CoSr2O2Cl2 [I4/mmm, #139], Fe_Co, 1 in 5 by r²SCAN+rVV10 (remark: doubtful: the run may have ended in a false, metastable or unconverged electronic or spin state) -> density of states within about 0.4 eV of the Fermi energy 0.196 states/eV per atom, DOS spin polarization near EF -72.11 %
TaHf2SSe5, neutral S_Se (site 2 of 5) in a sheet, 27-atom cell by PBEsol -> work function 4.9 eV
AlAuTi(110) surface [F-43m, #216], 6.4 Å film by LDA -> work function 4.0 eV
BaLaTe2 [P4/mmm] by r²SCAN+SOC -> density of states within about 0.4 eV of the Fermi energy 0.578 states/eV per atom
ordered ScSe0.25S0.75 [P6_3/mmc, #194], neutral V_Sc (next to 3 S and 3 Se), 48-atom cell by PBEsol -> density of states within about 0.4 eV of the Fermi energy 0.428 states/eV per atom
MnBaPF(100) surface [P4/nmm, #129], 5.9 Å film by HSE06 -> calculated electronic band gap 0.0 eV
Sn5Mg2 [P4/mbm, #127], Pb_Sn (site 1 of 2), 10% Pb by PBEsol (remark: doubtful) -> density of states within about 0.4 eV of the Fermi energy 0.469 states/eV per atom
AgYMg2 [Cmcm, #63], neutral Y_Mg, 32-atom cell, from the pure elements by r²SCAN+rVV10 -> E_f 0.6 eV